DFT results

We ran HSE on Si on Ge's site next to a vacancy of Ge in rutile GeO2 (P42/mnm) (remark: the host may rearrange around Si_Ge–v_Ge(0); Si_Ge–v_Ge can rearrange into a lower defect) and found that its metastable transition level above valence band (0/-1) is 1.71 eV and its metastable transition level below conduction band (0/-1) is 2.03 eV.
We ran HSE on a vacancy of Hf next to a vacancy of O in HfO2 (Pca21) (remark: the host may rearrange around v_Hf–v_O(0)) and found that its metastable transition level above valence band (0/-1) is 1.59 eV and its metastable transition level below conduction band (0/-1) is 4.49 eV.
We ran HSE on an Y(Ca) center in CaF₂ (Fm-3m) (remark: the host may rearrange around Y_Ca(-1)) and found that its metastable transition level above valence band (0/-1) is 8.73 eV and its metastable transition level below conduction band (0/-1) is 0.72 eV.
When a vacancy of N next to interstitial H in wurtzite AlN (P63mc) is calculated with HSE, the metastable transition level above valence band (+1/0) is 2.91 eV and the metastable transition level below conduction band (+1/0) is 2.69 eV.
When C on O's site next to Sn on In's site in bixbyite In2O3 (Ia-3) is calculated with HSE (remark: C_O–Sn_In(+5) may not be converged), the metastable transition level above valence band (+6/+5) is 0.30 eV, the metastable transition level below conduction band (+6/+5) is 2.30 eV, the metastable transition level above valence band (+5/+4) is 2.58 eV and the metastable transition level below conduction band (+5/+4) is 0.02 eV.
We ran HSE on F(O)-N(O) in ZnO and found that its metastable transition level above valence band (+3/+2) is 0.15 eV and its metastable transition level below conduction band (+3/+2) is 2.38 eV.
We ran r²SCAN on F(O)-Ti(Al) in alpha-Al₂O₃ (R-3c) and found that its metastable transition level above valence band (0/-1) is 6.83 eV and its metastable transition level above valence band (-1/-2) is 6.57 eV.
When As on N's site next to Cd on Ga's site in wurtzite GaN (P63mc) is calculated with HSE (remark: As_N–Cd_Ga(+3) can rearrange into a lower defect; As_N–Cd_Ga can rearrange into a lower defect), the metastable transition level above valence band (+3/+2) is 0.91 eV and the metastable transition level below conduction band (+3/+2) is 2.29 eV.
We ran r²SCAN on N(O)-V(Sc) in cubic Sc₂O₃ and found that its metastable transition level above valence band (+4/+3) is 0.85 eV, its metastable transition level above valence band (+3/+2) is -0.32 eV, its metastable transition level above valence band (0/-1) is 2.49 eV, its metastable transition level above valence band (-1/-2) is 2.63 eV and its metastable transition level above valence band (-2/-3) is 1.93 eV.
We ran HSE on Al(Y)-Oᵢ in cubic Y₂O₃ (Ia-3) and found that its metastable transition level above valence band (+2/+1) is 1.05 eV, its metastable transition level below conduction band (+2/+1) is 4.60 eV, its metastable transition level above valence band (+1/0) is 1.00 eV, its metastable transition level below conduction band (+1/0) is 4.66 eV, its metastable transition level above valence band (0/-1) is 3.10 eV and its metastable transition level below conduction band (0/-1) is 2.56 eV.
We ran HSE on F(O)-N(O) in anatase TiO₂ (I4₁/amd) (remark: F_O–N_O(+6) has rearranged away from the named sites; F_O–N_O(+6) may not be converged) and found that its metastable transition level above valence band (+7/+6) is 0.36 eV, its metastable transition level below conduction band (+7/+6) is 3.29 eV, its metastable transition level above valence band (+6/+5) is 2.21 eV and its metastable transition level below conduction band (+6/+5) is 1.44 eV.
We ran HSE on Zr(Si)-Cuᵢ in low quartz (SiO₂) and found that its metastable transition level above valence band (+1/0) is 6.07 eV and its metastable transition level below conduction band (+1/0) is 1.71 eV.
When La(Zr)-Hᵢ in zircon (ZrSiO₄) is calculated with HSE, the metastable transition level above valence band (+2/+1) is 0.18 eV, the metastable transition level below conduction band (+2/+1) is 6.27 eV, the metastable transition level above valence band (+1/0) is 0.09 eV, the metastable transition level below conduction band (+1/0) is 6.36 eV, the metastable transition level above valence band (0/-1) is 6.01 eV and the metastable transition level below conduction band (0/-1) is 0.45 eV.
We ran HSE on C(Si)-V(Si) in β-Si₃N₄ (P6₃/m) (remark: C_Si–v_Si(-4) may not be converged; C_Si–v_Si can rearrange into a lower defect) and found that its metastable transition level above valence band (-3/-4) is 3.26 eV and its metastable transition level below conduction band (-3/-4) is 2.51 eV.
When Ga(Si)-Si(C) in 4H-SiC (P6₃mc) is calculated with HSE (remark: Ga_Si–Si_C(+5) can rearrange into a lower defect; Ga_Si–Si_C(+5) may not be converged; Ga_Si–Si_C can rearrange into a lower defect), the metastable transition level above valence band (+5/+4) is 0.51 eV and the metastable transition level below conduction band (+5/+4) is 2.63 eV.
We ran r²SCAN on Cl(S)-V(Zn) in sphalerite (ZnS) (remark: the host may rearrange around Cl_S–v_Zn(+1)) and found that its metastable transition level above valence band (+1/0) is -0.02 eV.
When C(O)-Cl(O) in monoclinic Ga₂O₃ is calculated with HSE, the metastable transition level above valence band (+1/0) is 3.71 eV, the metastable transition level below conduction band (+1/0) is 0.48 eV, the metastable transition level above valence band (0/-1) is 2.74 eV and the metastable transition level below conduction band (0/-1) is 1.45 eV.
We ran HSE on Cd(In)-Cd(In) in InP (remark: the host may rearrange around Cd_In–Cd_In(0)) and found that its metastable transition level above valence band (0/-1) is 0.01 eV and its metastable transition level below conduction band (0/-1) is 1.34 eV.
We ran r²SCAN on N(O)-Sn(In) in InGaZnO₄ (P2/m) (ordered alloy phase) and found that its metastable transition level above valence band (+4/+3) is -0.23 eV, its metastable transition level above valence band (+3/+2) is -0.43 eV and its metastable transition level above valence band (+2/+1) is -0.37 eV.
When Al on Si's site next to N on O's site in HfSiO4 (I41/amd) is calculated with r²SCAN (remark: Al_Si–N_O(+6) has rearranged away from the named sites; Al_Si–N_O(+6) may not be converged), the metastable transition level above valence band (+6/+5) is 0.29 eV.
When O(As)-Te(As) in GaAs is calculated with HSE (remark: the host may rearrange around O_As–Te_As(0)), the metastable transition level above valence band (+1/0) is 0.13 eV and the metastable transition level below conduction band (+1/0) is 1.22 eV.
When Sr(Hf)-Ta(Hf) in HfZrO₄ (Pc) (ordered alloy phase) is calculated with r²SCAN (remark: some electrons of Sr_Hf–Ta_Hf(-5) may be the host's own; Sr_Hf–Ta_Hf(-5) may not be converged), the metastable transition level above valence band (-4/-5) is 4.52 eV.
When Al on Sn's site next to N on O's site in rutile SnO2 (P42/mnm) is calculated with r²SCAN (remark: Al_Sn–N_O(+3) has rearranged away from the named sites), the metastable transition level above valence band (+3/+2) is 1.13 eV.
When a N(O) center in A-La₂O₃ is calculated with PBE0 (remark: the host may rearrange around N_O(+7); N_O(+7) may not be converged), the metastable transition level above valence band (+7/+6) is 1.26 eV.